Formula; Space group; Functional; K_0 [GPa]
Ag1 O8 S2 V1; C2/m; r²SCAN+U; 40
Au1 Zn1 Zr1; P63/mmc; r2SCAN meta-GGA; 133